Simulation summary

Crystal & Space group & System & Functional & Remark & Result \\
\hline
V2Ir & Fd-3m & on the lattice of Cr2Ir & optB88-vdW & - & density of states within about 0.2 eV of the Fermi level 0.441 states/eV per atom \\
SrNi3B & Imma & - & r2SCAN & - & volume 15 Å³/atom \\
HgO & P3221 & +1.5% biaxial strain in the (10-10) plane & PBEsol+D3 & doubtful: the k-points may have missed a band edge, or a crossing of bands & electron effective mass 2.19 m_e \\
Cd5Zn2Te7 & R3m & - & r2SCAN & - & volume 33 Å³/atom \\